Compound & Symmetry & Theory & Result \\
\hline
Hf4Al11Si & Pmmm & r2SCAN meta-GGA & occupation n_5d per Hf atom 3.6; occupied Hf 5d band center relative to the Fermi level -2.78 eV; occupation n_3p per Al atom 2.1; occupied Al 3p band center relative to the Fermi level -4.10 eV; occupation n_3p per Si atom 2.8; occupied Si 3p band center relative to the Fermi level -4.38 eV \\
monoclinic Ba$_2$GaSbAs & #11 & r²SCAN+rVV10 & occupied Sb 5s band center relative to the Fermi level -9.38 eV; occupation n_5p per Sb atom 4.0; occupied Sb 5p band center relative to the Fermi level -2.51 eV; occupation n_4s per As atom 1.7; occupied As 4s band center relative to the Fermi level -10.27 eV; occupation n_4p per As atom 4.5 \\
cubic KReCl$_6$ & #216 & r²SCAN+rVV10 & distance between the nearest rhenium and chlorine atoms 2.32 angstrom; distance between the nearest potassium and chlorine atoms 3.39 angstrom \\
orthorhombic SrLaAu$_3$ & #63 & r2SCAN meta-GGA & (ρλ)_max (worst transport axis) 49.6 ×10⁻¹⁶ Ω m² \\
CsYMgCl6 & P312 & r²SCAN+rVV10 shifted to the HSE06 gap & static refractive index n(0) 1.61; ε$_∞$ 2.61; index of refraction at 589 nm 1.63; Δn (long-wavelength limit) 0.006; 589 nm birefringence 0.007; V-number 45 \\
trigonal Pb$_3$Zn$_3$PoO$_6$(PO$_4$)$_2$ & #150 & r2SCAN meta-GGA & density of states effective mass for electrons 14 m_0; 300 K effective density of conduction-band states N$_C$ 1.2e+21 cm^-3; E$_{CB2}$ − E$_{CB1}$ 1.15 eV; hole mass 5.8 m_0; hole DOS effective mass 6.7 m_0; 300 K effective density of valence-band states N$_V$ 4.4e+20 cm^-3 \\
hexagonal LuNi$_2$Be$_3$ & #191 & r2SCAN meta-GGA & average QTAIM charge of Lu 1.53 e; average QTAIM charge of Ni -2.67 e; average QTAIM charge of Be 1.27 e \\
tetragonal La$_2$MgPt$_4$Sb$_3$ & #115 & r2SCAN meta-GGA & unscreened intraband plasma energy 3.74 eV; minimum unscreened ħω_p over polarizations 3.39 eV; lowest volume plasmon energy E$_p$ 13.50 eV; fraction of incident sunlight absorbed by an opaque specimen 49 %; visible transmittance T$_{vis}$ at a film thickness of 10 nm 33 %; width of the energy range where the principal components of Re ε differ in sign 0.00 eV \\
triclinic ZnC$_8$O$_4$F$_4$·4H$_2$O & #2 & r²SCAN+rVV10 shifted to the HSE06 gap & refractive index at 589 nm for light polarized at 44° to a 1.51; refractive index for 589 nm light polarised at an angle of 9° to the b-axis 1.78; n at 589 nm along the indicatrix axis 42° from the crystallographic c axis 1.82 \\
rhombohedral K$_4$CrPu$_3$S$_8$ & #166 & r²SCAN+rVV10 shifted to the HSE06 gap & n(E ⊥ c) at 589 nm 2.80; real part of the refractive index for E ∥ c at 589 nm 2.24 \\
Y3PdPt2In3 & P-62m & r2SCAN meta-GGA & DOS at E$_F$ 0.71 per eV per atom \\
monoclinic KTl$_2$WF$_6$ & #14 & r²SCAN+U & total magnetic moment per atom 0.30 μB/atom \\